PET-MAD-S 1.6 (machine-learned potential) gives barium hafnium sulfide (P3m1) a min. optical phonon freq. at Γ (imag. as negative) of 68.40 cm^-1.

PBEsol gives germanium carbide (P3m1) (-4.5% biaxial strain in the (0001) plane) a harmonic mean of the directional hole effective masses of 0.486 m0, a strain energy per atom of 81.87 meV per atom and an average in-plane stress (tensile positive) of -26.69 GPa.

TPSS predicts that Zn4S2SeTe (Pmm2) (-3% biaxial strain in the (010) plane) has an electron band mass of 0.14 m0.

PBEsol gives TlAuS2 (P63/mmc) a crystal density of 9.406 g/cc, a mean distance to the closest neighbouring atom of 2.655 Å, a lattice constant a of 3.810 Å, a c of 13.07 Å and an average distance from the Au site to its 6 nearest neighbors of 2.557 Å.

r²SCAN gives L11 NiCu (remark: doubtful: it includes the strain energy of another functional's geometry) a ΔHf of 0.04 eV atom⁻¹.

r²SCAN gives Nb3MoCN3 (Pmm2) a ΔHf of -0.85 eV atom⁻¹.

MACE-MPA-0 (machine-learned potential) gives In4TeSe2S (Cm) (remark: without LO-TO splitting) an ω_max(Γ) of 285 cm^-1.

PBE gives α′-Ag3In (Pm-3m) (+1.5% biaxial strain in the (110) plane, other dimensions held) a near-Fermi-level density of states (DOS, window half-width ≈ 0.2 eV) of 0.295 states/eV per atom and an average band velocity magnitude at EF of 12.30 10⁵ m/s.

PBE+D3(BJ) predicts that trigonal tellurium (P3_121) (+2% uniaxial strain along [1-100], other dimensions held) has a mean distance to the closest neighbouring atom of 2.924 Å, a d_min(Te–first shell) of 2.921 Å and a longest center-to-vertex distance in the Te coordination polyhedron of 2.928 Å.

PBE predicts that Al5PSb4 (R3m) (remark: doubtful: the gap is so narrow that the bands may be inverted) has an electron band mass of 0.12 m0.

MACE-MPA-0 (machine-learned potential) gives NbV3O8 (Cmmm) (+2.25% shear strain between [001] and [010]) a strain energy per atom of 1.441 meV per atom and a σ_shear of 1.875 GPa.

CHGNet 0.3.0 (machine-learned potential) gives SnSiO4 (Cmmm) (+0.8% uniaxial strain along [100]) a strain energy per atom of 0.680 meV per atom and a tension-positive uniaxial stress of 2.735 GPa.

revTPSS predicts that ZnLiAl (P4mm) has a near-Fermi-level density of states (DOS, window half-width ≈ 0.2 eV) of 0.351 states/eV per atom and an average band velocity magnitude at EF of 9.212 10⁵ m/s.

PBE gives T′-Pr2CuO4 (I4/mmm) (+2.4% biaxial strain in the (001) plane) a net magnetization of 0.50 μB per atom.

PBE+D3 gives Bi4PO4Br (C2/m) a bulk modulus K of 51 GPa.

PBEsol predicts that LaAgO3 (Pm-3m) has a lattice constant a of 4.032 Å, a crystal density of 7.467 g/cc and a mean distance to the closest neighbouring atom of 2.183 Å.